Simulation summary

## Ca<sub>2</sub>MgPt<sub>4</sub>Si<sub>3</sub> (calcium magnesium platinum silicide) (P-4m2, #115), In<sub>Si</sub> defect (4-fold site), 1 out of 12
hybrid DFT (HSE06) results
density of states N(E) averaged over approximately E<sub>F</sub> ± 0.4 eV: 0.376 states/eV per atom